DFT results

| Crystal | Space group | Theory | Theoretical widest gap near the Fermi level [eV] | Theoretical gap between filled and empty levels [eV] |
|---|---|---|---|---|
| BiAs2S4 | P1 | hybrid DFT (HSE06) | 1.962 | 1.962 |